Simulation summary

| compound | system | theory | remark | result |
|---|---|---|---|---|
| amorphous oxide with a metal composition of In:Ga:Zn = 10:1:1 | In atom (bonded to 6 O; to 5 O without the defect; 2.58 Å from the defect) at interstitial H (charge +1; as a hydroxyl; nearest metals In at 2.5 Å, In at 2.6 Å, In at 2.6 Å, In at 2.9 Å and In at 3.1 Å) | r²SCAN | such values missed their lab check, which had only other elements; a learned potential made the glass | ¹¹⁵In nuclear quadrupole coupling constant (C_Q) 170 MHz; electric-field-gradient (EFG) asymmetry η 0.49 |
| amorphous InGaZnO₄ (a-InGaZnO₄) | In atom (bonded to 6 O; 3.66 Å from the defect) at interstitial H (charge -1; as H on metal; nearest metals Zn at 1.8 Å, In at 1.8 Å, In at 2.6 Å, In at 3.2 Å and Ga at 3.3 Å) | LAK on r2SCAN geometries | such values missed their lab check, which had only other elements; a learned potential made the glass; usually not the lowest form at this charge; includes a lasting rearrangement of the glass | ¹¹⁵In nuclear quadrupole coupling constant (C_Q) -318 MHz |
| a-In-Zn-O (cation ratio In:Zn = 1:2) | In atom (with a share of the trapped electrons; neighbours O at 2.16, 2.16, 2.16 and 2.25 Å; nearest metal Zn at 2.87 Å; 1.77 Å from the defect) at an O vacancy (charge 0; the missing O was bonded to 2 In and 2 Zn; nearest metals Zn at 1.7 Å, In at 1.8 Å, In at 2.1 Å, Zn at 2.9 Å and Zn at 3.5 Å) | LAK on r2SCAN geometries | such values missed their lab check, which had only other elements; a learned potential made the glass; it may ionize in a larger cell | ¹¹⁵In nuclear quadrupole coupling constant (C_Q) 163 MHz; electric-field-gradient (EFG) asymmetry η 0.17 |
| amorphous oxide with a metal composition of In:Ga:Zn = 2:1:1 | In atom (neighbours O at 2.07, 2.10, 2.15, 2.19 and 2.40 Å; nearest metal Zn at 3.31 Å; 3.0 Å from the defect) at interstitial H (charge +1; as a hydroxyl; nearest metals Zn at 2.3 Å, Zn at 2.3 Å, In at 2.6 Å, Ga at 2.8 Å and In at 3.0 Å) | r²SCAN | such values missed their lab check, which had only other elements; a learned potential made the glass | ¹¹⁵In nuclear quadrupole coupling constant (C_Q) 365 MHz; electric-field-gradient (EFG) asymmetry η 0.83 |
| amorphous oxide with a metal composition of In:Ga:Zn = 2:2:1 | In atom (bonded to 5 O at 2.04 to 2.43 Å), quenched sample no. 5, free of defects | HSE06 on r2SCAN geometries | such values missed their lab check, which had only other elements; a learned potential made the glass; the sign means little, as η is near 1 | ¹¹⁵In nuclear quadrupole coupling constant (C_Q) 246 MHz |
| amorphous oxide with a metal composition of In:Ga:Zn = 4:1:1 | In atom (bonded to 5 O; 2.42 Å from the defect) at an O vacancy (charge +2; the missing O was bonded to 3 In and 1 Ga; nearest metals In at 2.2 Å, Ga at 2.2 Å, In at 2.4 Å, In at 2.7 Å and Zn at 3.0 Å) | LAK on r2SCAN geometries | such values missed their lab check, which had only other elements; a learned potential made the glass; includes a lasting rearrangement of the glass | ¹¹⁵In nuclear quadrupole coupling constant (C_Q) 307 MHz |
| amorphous In₂O₃ (a-In₂O₃) | In atom (neighbours O at 2.02, 2.04, 2.08 and 2.14 Å; nearest metal In at 3.33 Å; 2.19 Å from the defect) at an O vacancy (charge +2; the missing O was bonded to 4 In; nearest metals In at 2.1 Å, In at 2.2 Å, In at 2.9 Å, In at 3.0 Å and In at 3.9 Å) | HSE06 on r2SCAN geometries | such values missed their lab check, which had only other elements; a learned potential made the glass | ¹¹⁵In nuclear quadrupole coupling constant (C_Q) 319 MHz; electric-field-gradient (EFG) asymmetry η 0.60 |
| a-In-Ga-O (cation ratio In:Ga = 1:1) | In atom (bonded to 5 O at 2.04 to 2.25 Å), quenched sample no. 4, free of defects | r²SCAN | such values missed their lab check, which had only other elements; a learned potential made the glass | ¹¹⁵In nuclear quadrupole coupling constant (C_Q) -338 MHz; electric-field-gradient (EFG) asymmetry η 0.84 |
| amorphous In-Ga-Zn oxide (In:Ga:Zn = 4:2:3) | In atom (bonded to 4 O and 1 H; to 5 O without the defect; 2.05 Å from the defect) at an O vacancy holding one H (charge +1; as H on metal; the missing O was bonded to 2 In and 2 Zn; nearest metals Zn at 1.8 Å, Zn at 1.9 Å, In at 2.0 Å, In at 2.6 Å and In at 3.7 Å) | HSE06 on r2SCAN geometries | such values missed their lab check, which had only other elements; a learned potential made the glass; the sign means little, as η is near 1 | ¹¹⁵In nuclear quadrupole coupling constant (C_Q) -356 MHz |